Computed values

Crystal & Space group & Case & Method & Cd–neighbour distance averaged over the 8 closest atoms [Å] \\
\hline
CdCaF₄ & Pmmn & superlattice period 2 + 2 & r²SCAN & 2.340 \\